cubic Pt(110) contact on monoclinic PrCuS2(001), lattice match 2 | r²SCAN+rVV10 with HSE06 band edges (remark: this method failed a lab check: a barrier's change between two metals on one substrate; 4f levels left out) | n-type barrier height: 1.23 eV | p-type barrier height: 0.830 eV